DFT results

Calculations on V2CSe2 in P-3m1 with r2SCAN+rVV10 yield an absorptive part of the interband relative permittivity at 0.5 eV of 41, an absorptive part of the interband relative permittivity at 0.75 eV of 23, an absorptive part of the interband relative permittivity at 1 eV of 22, an absorptive part of the interband relative permittivity at 1.25 eV of 15, an absorptive part of the interband relative permittivity at 1.5 eV of 13 and an absorptive part of the interband relative permittivity at 2 eV of 16.